Be2FeZr (R-3m) was studied in r2SCAN, where its net spin moment equals 0.4 μB/atom.